DFT results

Formula; Symmetry; Case; Method; Remark; Result
a-InGaZnO4 (cooling rate 270 K/ps); -; "In atom (neighbours O at 2.13, 2.13, 2.20 and 2.30 Å; H at 1.72 Å; nearest metal Zn at 3.19 Å; 1.72 Å from the defect) at interstitial H (charge -1; as H on metal; nearest metals In at 1.7 Å, Zn at 3.0 Å, Ga at 3.2 Å, Zn at 3.4 Å and Zn at 3.5 Å)"; HSE06 ΔSCF on r2SCAN geometries; "not checked against measurements; a learned potential made the glass; usually not the lowest form at this charge; without the cell's charged background, about 0.2 eV higher per unit of positive charge"; In 3d core-level binding energy shift relative to the In average in the defect-free film -0.14 eV
amorphous In-Ga-O with In:Ga = 1:1; -; "In atom (neighbours O at 2.08, 2.15, 2.19, 2.21, 2.24 and 2.39 Å; nearest metal In at 3.18 Å; 3.15 Å from the defect) at interstitial H (charge +1; as a hydroxyl; nearest metals Ga at 2.3 Å, Ga at 2.3 Å, Ga at 2.5 Å, Ga at 2.9 Å and In at 3.2 Å)"; LAK ΔSCF on r2SCAN geometries; "not checked against measurements; a learned potential made the glass; without the cell's charged background, about 0.2 eV higher per unit of positive charge"; In 3d core-level binding energy shift relative to the In average in the defect-free film 0.03 eV
bixbyite indium oxide; #206; Si(In)-V(O) associate, charge +3, on the In site with 6 O at 2.13 to 2.23 Å, atom: In with 5 O at 2.10 to 2.25 Å, 2.3 Å from the defect; PBEsol ΔSCF on r2SCAN geometries; such values missed their lab check, which had only other elements; "indium 3d core-electron binding energy minus its value at the same site in the defect-free lattice 1.49 eV; In 3d core-level shift with respect to the site-averaged pristine bulk value 1.46 eV"